Computed values

crystal	space group	method	rigidity modulus [GPa]	E-modulus [GPa]	lateral contraction ratio ν	density [g/cc]	bulk modulus −V(∂P/∂V) [GPa]	universal anisotropy factor AU
Cu2Au3Zn3	P-62m	DFT-r2SCAN	41.1	111	0.36	12.4	128	0.33
Y4CuGa12	Im-3m	DFT-r2SCAN	42.5	108	0.28	6.62	80.5	0.14